Computed values

Formula; Space group; System; Functional; Remark; γ_surf [J m⁻²]
Si15C16P(100); Pm; -; DFT (r2SCAN); -; 2.13
Nb2PSe2(0001); P63/mmc; -; DFT (r2SCAN); -; 0.06
Zn12Sn5Si7N24; C2; (111) surface; DFT (r2SCAN); may be polar; 2.24
Y2AlC(11-20); P63/mmc; -; DFT (r2SCAN); perhaps lowered by a distortion; 0.68
In4Hf9N6(0001); P-3m1; -; DFT (r2SCAN); -; 0.74
Zn2Be8Se7S3(10-2); P1; -; r2SCAN+rVV10; -; 0.65
wurtzite MgTe(21-30); -; -; r2SCAN+rVV10; -; 0.44
Y2Ni2O7; Fd-3m; (331) surface, no spin; r2SCAN+U; may be polar; 1.54
LaLuSe3(10-1); P21/m; -; r2SCAN+rVV10; -; 0.89
OsSeS(111); Pca21; -; DFT (r2SCAN); -; 1.54
BeGaB3O7; C2221; (311) surface; DFT (r2SCAN); -; 1.25
LaNiSi2(131); Cmcm; spin-restricted; DFT-LDA; -; 1.47
LuHf2(CN2)N3(001); C2/m; -; DFT (r2SCAN); -; 0.61
LiAlSiTe4(114); I-4; -; r2SCAN+rVV10; perhaps lowered by a distortion; 0.55
ScAsS(110); P4/nmm; -; DFT (r2SCAN); -; 0.63
OsSbP(100); P21/c; -; DFT (r2SCAN); -; 1.28